DFT results

When Rh2Sn on AlN(0001) is calculated with r²SCAN with HSE06 band edges (remark: this method failed its lab check), the Schottky barrier Φn is 2.51 eV and the Schottky barrier Φp is 3.10 eV. When TiPt8/4H-SiC(0001) is calculated with r²SCAN with HSE06 band edges (remark: this method failed its lab check), the Schottky barrier Φn is 1.85 eV and the Schottky barrier Φp is 1.29 eV. We ran r²SCAN+rVV10 with HSE06 band edges on TaSi2(10-10) [P6_422] on AlInP2(112) [P-4m2] [zincblende (110)] (remark: this method failed a lab check: a barrier's change between two metals on one substrate) and found that its Schottky barrier Φn is 1.14 eV and its Schottky barrier Φp is 1.05 eV. When TiSi2(111) [Fddd] on NiO(100) [Fm-3m] is calculated with r²SCAN+rVV10 with HSE06 band edges (remark: this method failed a lab check: a barrier's change between two metals on one substrate), the Schottky barrier Φn is 2.34 eV and the Schottky barrier Φp is 2.29 eV. We ran r²SCAN+rVV10 with HSE06 band edges on P-6m2 WC(11-20) on Cmc21 Si2N2O(100) (remark: this method failed a lab check: a barrier's change between two metals on one substrate) and found that its Schottky barrier Φn is 3.97 eV and its Schottky barrier Φp is 2.69 eV. We ran r²SCAN+rVV10 with HSE06 band edges on Nb4AlC3(0001) [P6_3/mmc] on SrN6(011) [Fddd] (remark: this method failed a lab check: a barrier's change between two metals on one substrate) and found that its Schottky barrier Φn is 1.78 eV and its Schottky barrier Φp is 3.13 eV. When 1L SnO on a Ti3C2Cl2 electrode is calculated with r²SCAN+rVV10 with HSE06 band edges (remark: this method failed a lab check: a barrier's change between two contacts, against spectra), the Schottky barrier Φn is 2.397 eV and the Schottky barrier Φp is 1.592 eV. When NbNi3/AlGaAs2(110) is calculated with r²SCAN with HSE06 band edges (remark: this method failed its lab check), the Schottky barrier Φn is 0.90 eV and the Schottky barrier Φp is 0.84 eV. When I4/mcm Zr2Si(101) on Pnnm FeAs2(010) is calculated with r²SCAN+rVV10 with HSE06 band edges (remark: this method failed a lab check: a barrier's change between two metals on one substrate), the Schottky barrier Φn is 0.40 eV and the Schottky barrier Φp is 0.92 eV. We ran r²SCAN with HSE06 band edges on Pt2Ga3/AlGaN2(0001) (remark: this method failed its lab check) and found that its Schottky barrier Φn is 1.77 eV and its Schottky barrier Φp is 2.42 eV. When Zr2Si on Si(001), with segregated P is calculated with r²SCAN with HSE06 band edges (remark: this method failed its lab check), the Schottky barrier Φn is 0.35 eV and the Schottky barrier Φp is 0.77 eV. We ran r²SCAN+rVV10 with HSE06 band edges on PrMg(100) [Pm-3m] on BaSrTi2O6(110) [I4mm] [perovskite (100)] (remark: this method failed a lab check: a barrier's change between two metals on one substrate; 4f levels left out) and found that its Schottky barrier Φn is 0.06 eV and its Schottky barrier Φp is 3.24 eV.